Computed values

rhombohedral Si6H12N3OP (space group R3m, no. 160)
functional: HSE06+D3
average volume per atom: 13 Å³/atom

B2 PbSe, at a pressure of 4 GPa
functional: HSE06
remark: doubtful
density of states within about 0.2 eV of the Fermi energy: 0.250 states/eV per atom

MgCdTe2 (space group Amm2), +2% uniaxial strain along [010]
functional: HSE06
theoretical Eg: 2.1 eV

orthorhombic CrWN2 (space group Pmm2, no. 25), +1.6% biaxial (001) strain at constant perpendicular cell length
functional: PBEsol
theoretical Eg: 0.0 eV

triclinic C4H5IN2O (space group P-1, no. 2), at a pressure of 8 GPa
functional: rVV10
theoretical direct gap Eg,dir: 3.057 eV

Kr (space group R-3m)
functional: r²SCAN+D3(BJ)-ATM+SOC
average volume per atom: 47 Å³/atom

triclinic C16H48Ge4In2P2 (space group P-1, no. 2)
functional: GW (G₀W₀@PBE)
theoretical Eg: 5.6 eV

tetragonal Ni2Co3 (space group I4/mmm, no. 139)
functional: PBEsol+DMFT
max. long-lived d moment (PM state): 0.812 Bohr magnetons
instantaneous d-shell moment (maximum over sites): 1.617 Bohr magnetons
m*/m_band: 2.173

cubic Ba3SrPo4 (space group Pm-3m, no. 221)
functional: TASK
theoretical direct gap Eg,dir: 2.913 eV

Cr2PdTe6 (space group P-31m), at 2 GPa
functional: HSE06
density of states within about 0.2 eV of the Fermi energy: 0.278 states/eV per atom
spin polarisation of the electronic states near the Fermi level: 12.99 %
highest spin moment of any atom: 3.097 Bohr magnetons

orthorhombic RuPdNi2B2 (space group Fmm2, no. 42), ε_biax = -2.4% in the (010) plane
functional: HSE06
theoretical Eg: 0.0 eV

stannite Cu2ZnGeSe4 (space group I-42m)
functional: HISS+SOC
theoretical Eg: 1.3 eV
measured: Cu2ZnGeSe4 (phase not stated): band gap = 1.6 eV (direct)